First-principles data

Calculations on a shorted capacitor of polar (Pca21) HfO2 (001) between Ti-ended TiN(111) electrodes (8 cation planes thick, rock-salt TiN strained to fit the film, abrupt single-domain model, polarization counted from cubic fluorite, with 1/2 O added and 1/2 H added for each outermost cation at its top interface) with RPBE on r2SCAN+rVV10 geometries (remark: not checked against measurements; such voltages were far off in lab checks, mostly with the wrong sign) yield a built-in voltage (ΦBn,top − ΦBn,bottom)/q at D = 0 of -0.03 V.